Calculated properties

Task: estimate the DFT-r2SCAN result for Tb3ReB7 (Cmcm).
Answer: electric field gradient Vzz at Re -8.44 ×10²¹ V/m², EFG asymmetry (Re) 0.27, size of the Re NMR quadrupolar coupling CQ 396 MHz and highest nuclear quadrupole resonance frequency of rhenium 117 MHz